{"formula": "8-layer 3R-WS₂ (AbA BcB CaC AbA BcB CaC AbA BcB)", "case": "stacking listed bottom to top, anions in uppercase", "xc": "LDA", "remark": "not checked against measurements; the LDA lacks long-range dispersion", "Eb per interface [meV/Å²]": 12.10}
{"formula": "4L MoS₂ (AbA/BcB/CbC/BcB)", "case": "stacking listed bottom to top, anions in uppercase", "xc": "LDA", "remark": "not checked against measurements; the LDA lacks long-range dispersion", "Eb per interface [meV/Å²]": 12.82}